First-principles data

| formula | space group | system | theory | electron affinity [eV] |
|---|---|---|---|---|
| KAuBr3 | C2/m | (100) surface, 21.5 Å film | r2SCAN | 5.05 |
| Ca2 Hf3 O8 (1 0 0) | C2/m, no. 12 | t_film = 10.5 Å | OFR2 | 0.52 |